{"formula": "Ta2VSi3C6", "sg": "P3m1", "xc": "AM05", "density of states within about 0.4 eV of the Fermi level [states/eV per atom]": 0.399}